Calculated properties

According to DFT-r2SCAN, the (11-20) surface plane of ScCaSe2 (R-3m) (slab thickness = 3.9 Å) has a density of electronic states g(E) within roughly 0.2 eV on either side of the Fermi level of 0.964 states/eV per atom.